* Sc3Bi2Te (space group P-3m1): LDA (remark: doubtful: it includes the strain energy of another functional's geometry) formation energy -0.97 eV per atom
* Ni$_3$Li (space group Pm$\bar{3}$m): SCAN+rVV10 formation energy 0.06 eV per atom
* Sc$_4$RuCo (space group I422): rVV10 (remark: doubtful: it includes the strain energy of another functional's geometry) formation energy -0.34 eV per atom
* MnGaB (space group C2/m): r2SCAN+rVV10 volume 10.3 Å³ per atom
* Pb2CdHgS3Se (space group R3m), 2 + 2 superlattice: MS1 calculated band gap 0.38 eV
* antiperovskite Ba3SnO (space group Pm-3m): PBEsol formation energy -1.51 eV per atom
* Cu$_2$CrSbTe$_4$ (space group R$\bar{3}$m), (1+1) SL: MACE-MPA-0 (machine-learned potential) volume 31.8 Å³ per atom
* CsK$_2$Au$_3$As$_2$ (space group R$\bar{3}$m): HSE06 formation energy -0.56 eV per atom
* Nb2AgRuIr2Cu2 (space group Pmmm), 1 + 1 superlattice: mBEEF density of states within about 0.4 eV of the Fermi level 0.585 states/eV per atom
* In$_2$Ag$_3$Au$_3$Sb$_2$ (space group P2$_1$/m), (2+2) SL: PET-OMAD-S (machine-learned potential) (remark: doubtful: it relaxed to a cell whose proportions differ from the given one's by over 8%) shear modulus (Hill average) 14.80 GPa, Young's modulus (Hill average) 41.95 GPa, Poisson's ratio (Hill average) 0.417, longitudinal speed of sound in a polycrystal 3.033 km/s, transverse speed of sound in a polycrystal 1.143 km/s, elastic Debye temperature 141.5 K
* HfSeTe (space group P-3m1): HSE06+D3(BJ) calculated band gap 0.30 eV
* ZrMnCoPb (space group F-43m): HSE06 (remark: not the ground state; doubtful: the cells may be in different spin or electronic states, so their differences needn't come from the stated change) calculated band gap 0.00 eV
* Li$_2$TaNbFe$_2$Sn$_2$ (space group Pmn2$_1$), (2+2) SL: HLE16 (remark: doubtful) electron effective mass 0.41 electron masses
* SrCaAg2As2 (space group P-3m1): AM05 volume 23.0 Å³ per atom
* Zr$_2$CoNiGe$_2$ (space group P2$_1$/c), (2+2) SL: SevenNet-0 (machine-learned potential) formation energy -0.77 eV per atom
* Ti$_2$Pt$_2$CuPdAu$_2$ (space group P$\bar{4}$m2), (2+2) SL: PBEsol volume 14.9 Å³ per atom
* Pb$_2$CdSnSe$_4$ (space group P2/m): MACE-MPA-0 (machine-learned potential) shear modulus (Hill average) 18.84 GPa, Young's modulus (Hill average) 49.78 GPa, Poisson's ratio (Hill average) 0.321, longitudinal speed of sound in a polycrystal 3.153 km/s, transverse speed of sound in a polycrystal 1.619 km/s, elastic Debye temperature 178.3 K
* Cr$_2$Mn$_3$In (space group P4/mmm): PBEsol density of states within about 0.4 eV of the Fermi level 1.045 states/eV per atom
* MnCrB4 (space group P6/mmm), 2 + 2 superlattice: BEEF-vdW density of states within about 0.4 eV of the Fermi level 0.530 states/eV per atom, spin polarisation near the Fermi level 27.68 %, largest spin moment on one atom 1.839 μB
* HfNi$_2$Si$_2$ (space group I4/mmm): optPBE-vdW density of states within about 0.4 eV of the Fermi level 0.560 states/eV per atom
* Mn$_2$Pd$_4$SiGe (space group C2/m), (2+2) SL: r2SCAN density of states within about 0.4 eV of the Fermi level 0.328 states/eV per atom, spin polarisation near the Fermi level -7.10 %, largest spin moment on one atom 4.075 μB
* Ba$_2$Mg$_4$CoPt (space group Amm2), (1+1) SL: PBEsol magnetic moment 0.04 μB per atom
* Hf$_4$C (space group Pm$\bar{3}$m): vdW-DF-cx calculated band gap 0.00 eV
* ScNiZn (space group Imma): MACE-MPA-0 (machine-learned potential) bulk modulus 101 GPa
* SnGeO$_4$ (space group I$\bar{4}$m2): PBEsol (remark: doubtful) hole mass (harmonic mean over directions) 2.904 m_e
* ZrTaSeTe$_3$ (space group P3m1): r2SCAN+D3(BJ) density of states within about 0.4 eV of the Fermi level 0.415 states/eV per atom
* MoRuCo (space group P6$_3$/mmc): PBEsol (remark: doubtful: the average over energy may be far from the value at the Fermi level itself, and can even change the other way) density of states within about 0.4 eV of the Fermi level 0.757 states/eV per atom
* ScN (space group P42/mnm): PBEsol electron effective mass 0.53 electron masses
* MgIrRuCoC (space group Pmmm), (1+1) SL: BLYP volume 13.1 Å³ per atom
* InCrFCl$_2$ (space group P4/mmm): PBEsol+DMFT largest lasting moment of a d shell in the paramagnet 3.909 μB, largest instantaneous moment of a d shell 3.944 μB
* Hf$_8$VMo (space group P2$_1$/m), (2+2) SL: MACE-MPA-0 (machine-learned potential) shear modulus (Hill average) 35.48 GPa, Young's modulus (Hill average) 96.35 GPa, Poisson's ratio (Hill average) 0.358, longitudinal speed of sound in a polycrystal 3.556 km/s, transverse speed of sound in a polycrystal 1.674 km/s, elastic Debye temperature 204.4 K
* TaRhCoCd (space group I$\bar{4}$m2): WC density of states within about 0.4 eV of the Fermi level 0.488 states/eV per atom